Calculated properties

Formula  Symmetry  Method  Energy of formation [eV per atom]
LaPd4Al3  R-3m, No. 166  optB88-vdW  -0.87
TiPt2S3Se3  P3m1, No. 156  optB86b-vdW  -0.69